Simulation summary

monoclinic Cs₄Sb₃Cl₃ in #8 was studied in DFT (PBEsol), where its electronic density of states near the Fermi level (within about 0.2 eV) equals 1.062 states/eV per atom.

tetragonal FeZnTe₂ in #115 ((001) biaxial strain, ε = +1.2%) was studied in rev-vdW-DF2, where its net magnetic moment μ equals 0.00 Bohr magnetons per atom.